DFT results

- reaction Ni(CH2CHCH2)(Cp)* → Ni(CH2CHCH)(Cp)* + H* on Si-terminated NiSi2(111) precovered with 5.2 CH3 per nm², supercell area of 1.15 nm²: harmonic transition-state theory on optB88-vdW//rev-vdW-DF2 (remark: the same calculation in rev-vdW-DF2 missed its lab check on clean surfaces' barriers; may be too fast, as any rise to the separated fragments isn't counted) lg(k_fwd/s⁻¹) at 200 °C 2.1, lg(k_fwd/s⁻¹) at 300 °C 4.1, lg(k_fwd/s⁻¹) at 400 °C 5.5, log10 of the reactive sticking probability at 300 °C, assuming no blocking by the layer -7.7
- reaction TiCpCl3* → TiCl3* + (Cp)* on Si-terminated C54-TiSi2(111) precovered with 7.3 CH3 per nm², supercell area of 1.36 nm²: r²SCAN+rVV10//rev-vdW-DF2 (remark: the same calculation in rev-vdW-DF2 missed its lab check on clean surfaces' barriers; the surface itself rearranges; the layer rearranges into a lower form than its reference; counts from the reactant's rearranged layer; the top may be too high, as its layer is in a higher form than the reactant's; may include a further rebuilding of the surface; only an estimate, as no saddle converged) intrinsic activation energy of the surface step, from the adsorbed reactant 3.24 eV